Task: estimate the rev-vdW-DF2 result for Al(C2H5)Cl adsorbed on Al-terminated γ-TiAl(110).
Answer: adsorbate net charge from Bader charge analysis -0.59 e, adsorption-induced work function shift Δφ for a surface area of 1.37 nm² per adsorbate 0.13 eV and ω_max of the adsorbate (harmonic) 2983 cm⁻¹

Q: What does r²SCAN give for interstitial Ca in amorphous Al2O3 (εF = Eg/2, referenced to the VBM) (remark: not checked against measurements; a learned potential made the glass)?
A: The most stable charge state is 2 e.

Q: What does B2GP-PLYP-D3(BJ)//ωB97X-D3(BJ) give for the gas-phase ion-pair formation e⁻ + MgCpBr → MgCp⁺ + Br⁻ + e⁻ (remark: not checked against measurements)?
A: The 0 K thermochemical limit for the reaction is 7.60 eV.

Q: What does RPBE//rev-vdW-DF2 give for RhCl* ⟶ Rh* + Cl* at the Si-terminated RhSi(011) surface (MnP structure, lattice constants b < a < c)?
A: The forward barrier Ea,fwd, referenced to the adsorbed reactant is 0.24 eV.

Q: What does r2SCAN+rVV10 give for the MgO(100)-supported In_4 cluster (bare support) (no chemical reaction with the support) (remark: this method missed its lab check)?
A: The energy of the heaped or upright form less the flat-lying form is 1.09 eV.

Task: estimate the ωB97M-V/SMD//B3LYP-D4 result for the Ge-O bond-breaking step in wet etching of GeO2 (modeled by the Ge(OH)F2-OGe(OH)3 cluster) by liquid water (associative mechanism, in pure water, 3 extra water molecules treated explicitly) (remark: this method missed its lab check).
Answer: electronic energy of the pre-reaction complex with respect to the separated reactants -55.4 kJ/mol, ΔE‡_el (separated reactants → TS1, Ge-O bond formation) -51.6 kJ/mol, electronic energy of the first intermediate (adduct) relative to the separated reactants -81.0 kJ/mol, second-transition-state electronic energy ΔE measured from the isolated reactants (Ge–O bond making) -54.7 kJ/mol, electronic energy of the adduct intermediate IM2 with respect to the separated reactants -81.1 kJ/mol and ΔE(TS3, H transfer) relative to isolated reactants -61.9 kJ/mol

Q: What does transition-state theory on ωB97M-V//PBE0-D3(BJ) with Lindemann falloff give for the gas-phase reaction SiH3OCH3 → SiHOCH3 + H2 (remark: this method missed its lab check on main-group rates)?
A: The log10 of the pressure-dependent rate constant in s⁻¹ at 300 °C and 100 Pa of N2 is -10.8.

Q: What does one-shot HSE06 on r2SCAN+rVV10 orbitals and geometries give for a Pca2_1 ZrO2 (010) slab in vacuum (5 cation layers) (polar c axis, bare surfaces) (remark: not checked against measurements)?
A: The energy of the parent bulk crystal relative to the bulk monoclinic (P21/c) phase is 62.4 meV per cation.